DFT results

| crystal | space group | system | theory | remark | result |
|---|---|---|---|---|---|
| (110) HfTiSe4 surface | No. 74 | 7.7 Å film | GAM | - | electron affinity 5.1 eV |
| (110) Nb2Ru3Al surface | No. 123 | 4.4 Å film | WC | doubtful: it includes the strain energy of another functional's geometry | surface energy 2.4 J/m2 |
| MgFe2 | P63/mmc | neutral Fe vacancy (site 2 of 2), 36-atom cell, Mg-rich | PBEsol | - | formation energy 1.7 eV |
| Ca3S5O | No. 44 | - | HSE06 | - | volume 23 Å³/atom |